DFT results

compound; space group; case; functional; remark; result
zinc-blende InAs; F-43m; interstitial Al, charge +3, no free-carrier scattering; PBEsol (partly with r²SCAN force constants) + T-matrix and Boltzmann transport; "the same calculation in r2SCAN missed its lab check on dopants that give free carriers; the defect's scattering is probably a little low; the host's gap nearly or wholly closes in this functional"; "defect concentration giving ΔκL/κL,0 = −10% at room temperature 7.1e+18 per cm³; defect concentration giving ΔκL/κL,0 = −50% at room temperature 1.5e+20 per cm³"
zinc-blende SiC; -; Pb_{C}, charge +3, 3 unpaired electrons, no free-carrier scattering; HSE06 (partly with r²SCAN force constants) + T-matrix and Boltzmann transport; "the same calculation in r2SCAN missed its lab check on dopants that give free carriers; the defect's scattering is probably a little low; leaves out scattering by the defect's spin or reorientation; from a small supercell, whose images affect the defect strongly"; "defect concentration giving ΔκL/κL,0 = −10% at room temperature 2.3e+18 per cm³; defect concentration giving ΔκL/κL,0 = −50% at room temperature 3.1e+19 per cm³"
zinc-blende BP; No. 216; As_{i}, charge +1, no free-carrier scattering; PBEsol (partly with r²SCAN force constants) + T-matrix and Boltzmann transport; "the same calculation in r2SCAN missed its lab check on dopants that give free carriers; from a small supercell, whose images affect the defect strongly"; "defect concentration giving ΔκL/κL,0 = −10% at room temperature 8.5e+17 per cm³; defect concentration giving ΔκL/κL,0 = −50% at room temperature 1.7e+19 per cm³"
ZnTe; F-43m; Ga on Zn's site, charge +1, no free-carrier scattering; HSE06 (partly with r²SCAN force constants) + T-matrix and Boltzmann transport; "the same calculation in r2SCAN missed its lab check on dopants that give free carriers; the defect's scattering is probably a little low"; defect concentration giving ΔκL/κL,0 = −10% at room temperature 1.9e+20 per cm³
alpha-Ga2O3; R-3c; P on O's site, charge +5, P relaxed off the site, like an interstitial beside a vacancy, no free-carrier scattering, averaged over directions; HSE06 (partly with r²SCAN force constants) + T-matrix and Boltzmann transport; "the same calculation in r2SCAN missed its lab check on dopants that give free carriers; the defect's scattering is probably a little low"; "defect concentration giving ΔκL/κL,0 = −10% at room temperature 1.3e+19 per cm³; defect concentration giving ΔκL/κL,0 = −50% at room temperature 2.1e+20 per cm³"
zinc-blende GaAs; -; Cr_{Ga}, neutral, 3 unpaired electrons; PBEsol (partly with r²SCAN force constants) + T-matrix and Boltzmann transport; "the same calculation in r2SCAN missed its lab check; leaves out scattering by the defect's spin or reorientation; rough, as its electronic state depends on the k-points"; "defect concentration giving ΔκL/κL,0 = −10% at room temperature 1.7e+18 per cm³; defect concentration giving ΔκL/κL,0 = −50% at room temperature 5.5e+19 per cm³"
α-GaN; -; Na_{Ga}, charge +1, 3 unpaired electrons, no free-carrier scattering, averaged over directions; r²SCAN + T-matrix and Boltzmann transport; "this method missed its lab check on dopants that give free carriers; the defect's scattering is probably a little low; leaves out scattering by the defect's spin or reorientation; the change in the bonds probably reaches beyond the atoms calculated; sensitive to a small gap between the defect's levels"; "defect concentration giving ΔκL/κL,0 = −10% at room temperature 3.7e+18 per cm³; defect concentration giving ΔκL/κL,0 = −50% at room temperature 4.5e+19 per cm³"
zinc-blende ZnSe; F-43m; H on Se's site, charge +1, H relaxed off the site, no free-carrier scattering; HSE06 (partly with r²SCAN force constants) + T-matrix and Boltzmann transport; "the same calculation in r2SCAN missed its lab check on dopants that give free carriers; the defect's scattering is probably a little low"; "defect concentration giving ΔκL/κL,0 = −10% at room temperature 9e+18 per cm³; defect concentration giving ΔκL/κL,0 = −50% at room temperature 1.2e+20 per cm³"
ZnInGaO4; No. 160; Ce_{Zn}, ordered model, charge +2, no free-carrier scattering, averaged over directions; HSE06 (partly with r²SCAN force constants) + T-matrix and Boltzmann transport; "the same calculation in r2SCAN missed its lab check on dopants that give free carriers; the defect's scattering is probably a little low; the real, disordered material conducts heat much less well"; "defect concentration giving ΔκL/κL,0 = −10% at room temperature 9.2e+18 per cm³; defect concentration giving ΔκL/κL,0 = −50% at room temperature 2.1e+20 per cm³"
sapphire (Al2O3); -; As_{O}, neutral, 1 unpaired electron, averaged over directions; HSE06 (partly with r²SCAN force constants) + T-matrix and Boltzmann transport; "the same calculation in r2SCAN missed its lab check; leaves out scattering by the defect's spin or reorientation"; "defect concentration giving ΔκL/κL,0 = −10% at room temperature 1.6e+19 per cm³; defect concentration giving ΔκL/κL,0 = −50% at room temperature 2.5e+20 per cm³"
monoclinic ZrO2; -; Si_{Zr}, neutral, Si relaxed off the site, averaged over directions; HSE06 (partly with r²SCAN force constants) + T-matrix and Boltzmann transport; "the same calculation in r2SCAN missed its lab check; the host's anharmonic force constants fit less well than usual"; "defect concentration giving ΔκL/κL,0 = −10% at room temperature 3.9e+19 per cm³; defect concentration giving ΔκL/κL,0 = −50% at room temperature 6.2e+20 per cm³"
rutile GeO2; P42/mnm; interstitial Al, charge +3, no free-carrier scattering, averaged over directions; r²SCAN + T-matrix and Boltzmann transport; "this method missed its lab check on dopants that give free carriers; the defect's scattering is probably a little low"; "defect concentration giving ΔκL/κL,0 = −10% at room temperature 1e+19 per cm³; defect concentration giving ΔκL/κL,0 = −50% at room temperature 1.6e+20 per cm³"
cubic BAs; F-43m; Ti on B's site, charge -1, 2 unpaired electrons, Ti relaxed off the site, like an interstitial beside a vacancy, no free-carrier scattering; PBEsol (partly with r²SCAN force constants) + T-matrix and Boltzmann transport; "the same calculation in r2SCAN missed its lab check on dopants that give free carriers; leaves out scattering by the defect's spin or reorientation; from a small supercell, whose images affect the defect strongly; sensitive to a small gap between the defect's levels"; "defect concentration giving ΔκL/κL,0 = −10% at room temperature 2.3e+17 per cm³; defect concentration giving ΔκL/κL,0 = −50% at room temperature 2.4e+18 per cm³"
diamond cubic Si; -; S_{Si}, neutral; HSE06 (partly with r²SCAN force constants) + T-matrix and Boltzmann transport; "the same calculation in r2SCAN missed its lab check; rough, as its electronic state depends on the k-points; the force constants are rough"; "defect concentration giving ΔκL/κL,0 = −10% at room temperature 2.1e+18 per cm³; defect concentration giving ΔκL/κL,0 = −50% at room temperature 4e+19 per cm³"
wurtzite InN; P63mc; Hf on In's site, charge +1, no free-carrier scattering, averaged over directions; PBEsol (partly with r²SCAN force constants) + T-matrix and Boltzmann transport; "the same calculation in r2SCAN missed its lab check on dopants that give free carriers; the defect's scattering is probably a little low; the host's gap nearly or wholly closes in this functional"; "defect concentration giving ΔκL/κL,0 = −10% at room temperature 3.9e+19 per cm³; defect concentration giving ΔκL/κL,0 = −50% at room temperature 4.8e+20 per cm³"
diamond (C); -; Re_{C}, charge +1, 2 unpaired electrons, no free-carrier scattering; r²SCAN + T-matrix and Boltzmann transport; "this method missed its lab check on dopants that give free carriers; leaves out scattering by the defect's spin or reorientation"; "defect concentration giving ΔκL/κL,0 = −10% at room temperature 1.2e+18 per cm³; defect concentration giving ΔκL/κL,0 = −50% at room temperature 1.5e+19 per cm³"